With vdW-DF-cx, we obtain for monoclinic Ge3SnSiC3 (Cm, #8) (remark: doubtful: it includes the strain energy of another functional's geometry) an excess enthalpy over a mechanical mixture of Fmm2 Ge3Si2C3 and Fmm2 Ge3Sn2C3 of -8.955 meV/atom.